First-principles data

| compound | space group | theory | mean Bader effective charge QB of C [e] | mean Bader effective charge QB of H [e] | mean Bader effective charge QB of O [e] | mean Bader effective charge QB of N [e] |
|---|---|---|---|---|---|---|
| monoclinic C₁₃H₁₆N₄O₅ | Cc, #9 | r2SCAN+rVV10 | 0.57 | 0.25 | -1.24 | -1.30 |